[r2SCAN-D4//PBE0-D3(BJ)] gas-phase reaction GaMe3 + H2S → GaMe2(SH) + CH4 (remark: not checked against measurements): reaction enthalpy change, ΔH_rxn (298 K) = -120.7 kJ mol⁻¹
[ωB97M-V//PBE0-D3(BJ)] gas-phase reaction Sb(NEtMe)3 + NH3 → Sb(NH2)(NEtMe)2 + HNEtMe (remark: not checked against measurements): reaction enthalpy change, ΔH_rxn (298 K) = 4.9 kJ mol⁻¹, Gibbs energy change on reaction at 298 K and 1 bar = -6 kJ mol⁻¹, Gibbs energy change on reaction at 500 K and 1 bar = -16 kJ mol⁻¹, Gibbs energy change on reaction at 700 K and 1 bar = -26 kJ mol⁻¹
[rev-vdW-DF2//PBE0-D3(BJ)] the gas-phase reaction Ni(EtCp)2 → Ni(cyclo[C(CH2)CHCHCHCH])(EtCp) + CH3 (remark: not checked against measurements): molar enthalpy of reaction at 298 K = 242.1 kJ mol⁻¹
[r2SCAN-D4//PBE0-D3(BJ)] gas-phase reaction Si(OiPr)4 + H2O → Si(OH)(OiPr)3 + iPrOH (remark: not checked against measurements): reaction enthalpy change, ΔH_rxn (298 K) = 6.9 kJ mol⁻¹